Simulation summary

4H-SiC (P63mc), interstitial Ru, net spin 1 μB at charge +1 and 0 μB at charge 0, in a metastable form at charge 0 | DD-r2SCAN (remark: one charge is never the lowest (negative U); a lower electronic state was found; such values missed their lab check) | classical (Franck-Condon) emission energy for radiative electron capture at charge +1: 0.11 eV | vertical absorption energy for exciting an electron from the defect at charge 0 to the conduction band: 1.55 eV | photon energy of vertical emission on hole capture at charge 0, if radiative: 1.95 eV | Franck-Condon photoionization energy for hole release from charge +1: 3.39 eV
monoclinic HfO2, tungsten on the hafnium site paired with a vacancy on the oxygen sublattice (WHf–VO), O site with Hf coordination number 3 and average bond distance 2.08 Å, supercell moment 1 μB for charge +3, 2 μB for charge +2 | DD-r2SCAN (remark: the spin is unsure; the pair isn't bound at some charges; such values missed their lab check) | classical (Franck-Condon) emission energy for radiative electron capture at charge +3: 2.26 eV | vertical absorption energy for exciting an electron from the defect at charge +2 to the conduction band: 4.46 eV